Computed values

Compound  Case  Functional  Remark  log₁₀ of the net reaction rate per surface site (s⁻¹) at 150 °C, side reactions ignored  log₁₀ of the net reaction rate per surface site (s⁻¹) at 250 °C, side reactions ignored  log₁₀ of the net reaction rate per surface site (s⁻¹) at 350 °C, side reactions ignored
amorphous SiO2 with 4.1×10¹⁴ OH/cm²  reaction O-H* + Hf(NMe2)4 → O-Hf(NMe2)3* + HNMe2 (Hf(NMe2)4 = tetrakis(dimethylamido)hafnium) at a full inhibitor layer of butyltrihydroxysilane (bound by Si(nBu)(OH)3 + H* → SiC4H11O2* + H2O; 2.8 per nm²), less one molecule per cell,, lateral cell area 1.45 nm², under 10 Pa of gas  transition-state theory on HSE06-D3(BJ)//r2SCAN+rVV10  not checked against measurements; from a constrained structure, not a true saddle; one patch of a glass that a learned potential made; the slab has a lower form; with estimated vibrations  4.1  4.1  4.0